DFT results

r2SCAN+rVV10 predicts that ScCuCsCl5 in C2/c, #15 has a formation energy relative to the convex hull of 69 meV per atom, a cohesive energy of 3.95 eV/atom and a mass density of 3.18 g cm⁻³.

DFT-r2SCAN predicts that Sn2PdMg in P2_1/m, #11 has a Pd 4d electron count per atom (filled states) of 9.4, a centroid of the occupied Pd 4d PDOS (EF = 0) of -3.82 eV, a Sn 5s electron count per atom (filled states) of 1.5, a centroid of the occupied Sn 5s PDOS (EF = 0) of -7.47 eV, a Sn 5p electron count per atom (filled states) of 2.9 and a centroid of the occupied Sn 5p PDOS (EF = 0) of -3.59 eV.

DFT-r2SCAN gives InCu2Ge in P2_1/m, #11 a calculated band-gap energy of 0.00 eV.

DFT-r2SCAN predicts that Zn3RuCa in Cmcm, #63 has an intraband plasma frequency of 3.81 eV, a root-mean-square Fermi velocity of 4.83 ×10⁵ m/s, a product of electrical resistivity ρ and carrier mean free path λ of 17.5 ×10⁻¹⁶ Ω m², a lowest Drude plasma frequency of 3.65 eV, a max. plasma freq. of 3.92 eV and a ρ0λ along the best axis of 16.2 ×10⁻¹⁶ Ω m².

r2SCAN+rVV10 gives C26H26Cd2N4O10 in P-1, #2 a G-modulus of 7.0 GPa, a tensile modulus of 18.4 GPa, a Poisson's ratio of 0.32, a mass density of 1.99 g cm⁻³, a bulk modulus B of 13.9 GPa and a universal anisotropy index A^U of 5.1.

r2SCAN+rVV10 gives Pb3Li2Cl8 in C2/m, #12 an average QTAIM atomic volume of Li of 3.8 Å^3, an average QTAIM atomic volume of Pb of 24.2 Å^3 and an average QTAIM atomic volume of Cl of 34.5 Å^3.

r2SCAN+rVV10 gives Sr4PI5 in C2/m an average QTAIM charge of Sr of 1.50 e, an average QTAIM charge of P of -2.06 e and an average QTAIM charge of I of -0.78 e.

r2SCAN+rVV10 predicts that Bi2Y4Sb in I-42d, #122 has an antimony electric field gradient (Vzz) of 7.92 ×10²¹ V/m², an asymmetry parameter of the electric field gradient at Sb of 0.00, an absolute value of the nuclear quadrupole coupling constant of antimony of 104 MHz and a highest NQR transition frequency for Sb of 31.2 MHz.

DFT-r2SCAN predicts that Ni5La2B4 in C2/m, #12 has an optical dielectric constant (real part, 633 nm) of 0.96 and an ε2 at 633 nm of 18.

DFT-r2SCAN gives Ba8Cr3N8 in C2/m a total magnetic moment per atom of 0.00 μ_B/atom.

r2SCAN+U+rVV10 predicts that MnCa5Br12 in C2/m, #12 has a magnetization of 0.10 T.

DFT-r2SCAN gives FeNbTa in Ima2, #46 an elastic modulus c11 of 316 GPa, an elastic modulus c12 of 149 GPa, an elastic modulus c13 of 148 GPa, an elastic modulus c22 of 267 GPa, an elastic modulus c23 of 152 GPa and an elastic modulus c33 of 268 GPa.

DFT-HSE06 gives AgRb2BrF3 in Amm2, #38 a maximum absolute site-projected moment within Ag spheres of 0.49 μB, a maximum absolute site-projected moment within Br spheres of 0.14 μB and a maximum absolute site-projected moment within F spheres of 0.11 μB.

DFT-r2SCAN gives NiFe4Ta in F-43m, #216 an optical absorption per unit volume of a small spherical particle in water between 400 and 700 nm of 14 μm²/μm³ and an optical absorption per unit volume of a small spherical particle in water between 700 and 1350 nm of 3.7 μm²/μm³.

DFT-r2SCAN gives Zn10AgZr in Pmmm, #47 a shortest Zn–Zn bond length of 2.41 angstrom, a shortest Ag–Zn distance of 2.81 angstrom and a shortest Zr–Zn distance of 2.99 angstrom.

DFT-r2SCAN predicts that MgPtAl3 in P21/m (remark: metallic, and in good metals electrons carry most of the heat) has a Pugh's ratio B/G of 3.19, a longitudinal sound velocity vL of 4.32 km/s, a transverse acoustic velocity of 2.03 km/s, a mean acoustic wave velocity of 2.29 km/s, a Debye temperature θD of 261 K and a minimum lattice thermal conductivity κ_min of 0.69 W/m-K.

DFT-r2SCAN predicts that VSnNaO5 in C2/c, #15 has an average QTAIM charge of Na of 0.90 e, an average QTAIM charge of Sn of 2.63 e, an average QTAIM charge of V of 2.29 e and an average QTAIM charge of O of -1.17 e.

r2SCAN+rVV10 shifted to the HSE06 gap gives WBaS4 in I4_1/a, #88 a calculated absorption onset relative to the band gap of 0.08 eV, a direct optical absorption onset E_onset at 10 μm⁻¹ of 2.80 eV, a direct optical absorption coefficient α at λ = 589 nm of 0.00 per μm and an ideal solar cell efficiency for a 0.5 μm thick absorber with direct absorption only of 14.5 %.

DFT-r2SCAN predicts that Zn5Au2 in C2/c, #15 has a maximum ρλ over the transport axes of 13.4 ×10⁻¹⁶ Ω m².

r2SCAN+U gives K2Ni2Mo3O12 in P21/c a K 3p electron count per atom (filled states) of 6.0, a normalized first moment of the occupied K 3p projected density of states about the VBM of -11.28 eV, a Ni 3d electron count per atom (filled states) of 8.2, a normalized first moment of the occupied Ni 3d projected density of states about the VBM of -2.30 eV, a Mo 4d electron count per atom (filled states) of 3.4 and a normalized first moment of the occupied Mo 4d projected density of states about the VBM of -3.97 eV.

r2SCAN+rVV10 predicts that Th2YCs3S6 in C2/m, #12 has a Cs 5p electron count per atom (filled states) of 5.9, a centroid of the occupied Cs 5p PDOS (EF = 0) of -10.52 eV, an Y 4d electron count per atom (filled states) of 1.9, a Th 6d electron count per atom (filled states) of 2.5, a Th 5f electron count per atom (filled states) of 0.5 and a centroid of the occupied Th 5f PDOS (EF = 0) of -3.70 eV.

r2SCAN shifted to the HSE06 gap gives IrZn2MgO6 in R3, #146 a no(589 nm) of 4.12 and a refractive index along the c axis at 589 nm of 3.88.

DFT-r2SCAN gives TcNp3Na4N8 in R-3m, #166 a DOS at EF with SOC of 0.25 per eV per atom.

DFT-r2SCAN predicts that Sc4Mn2In3C3 in C2/c has a shortest Mn–C distance of 2.09 angstrom, a shortest Sc–C distance of 2.24 angstrom and a shortest In–In bond length of 2.98 angstrom.

DFT-r2SCAN predicts that Nb2BSb in P6_3/mmc, #194 has a reflectance at a wavelength of 450 nm of 47 %, a reflectance at a wavelength of 550 nm of 49 %, a reflectance at a wavelength of 633 nm of 50 % and a reflectance at a wavelength of 650 nm of 50 %.

DFT-r2SCAN gives In2Pd3IrY2 in P3m1, #156 an Y 4d partial density of states at the Fermi level per eV per Y atom of 0.68, an Ir 5d partial density of states at the Fermi level per eV per Ir atom of 0.46, a Pd 4d partial density of states at the Fermi level per eV per Pd atom of 0.16, an In 5s partial density of states at the Fermi level per eV per In atom of 0.055 and an In 5p partial density of states at the Fermi level per eV per In atom of 0.61.

r2SCAN+rVV10 gives C30H30N4O8 in P-1, #2 a formation energy relative to the convex hull of 166 meV per atom, a cohesive energy of 5.05 eV/atom and a mass density of 1.51 g cm⁻³.

DFT-HSE06 predicts that RbCaPO4 in P21/m has a calculated direct band gap of 6.76 eV and a calculated Eg^SOC of 6.76 eV.

DFT-r2SCAN predicts that La4SiBi2 in I-42d has an average on-site plus induced spin moment μs per La of 0.40 μB.

DFT-r2SCAN gives LuBaF5 in C2/c, #15 an average QTAIM atomic volume of Ba of 22.7 Å^3, an average QTAIM atomic volume of Lu of 11.2 Å^3 and an average QTAIM atomic volume of F of 13.6 Å^3.

r2SCAN+SOC gives AlKF4 in P2_1/m, #11 a r2SCAN band gap with spin-orbit coupling of 8.02 eV.

DFT-r2SCAN predicts that V6ScGe6 in P6/mmm, #191 has an elastic modulus c11 of 302 GPa, an elastic modulus c12 of 84.9 GPa, an elastic modulus c13 of 82.8 GPa, an elastic modulus c33 of 285 GPa and an elastic modulus c44 of 108 GPa.